cubic In2O3, In-site Cd (CdIn), charge +1, spin 1, on the In site with 6 O at a mean 2.19 Å, about C2 symmetry, nucleus: In with 6 O at 2.13 to 2.19 Å, 2.19 Å from the atom with the most spin, mean of 2 alike by DD-PBE0 on HSE06 geometries (remark: a lower, rearranged state exists; the isotropic part lacks core polarization) => isotropic part of the ¹¹⁵In hyperfine interaction -70.2 MHz, anisotropic ¹¹⁵In hyperfine interaction constant b (A∥ = a + 2b) -1.37 MHz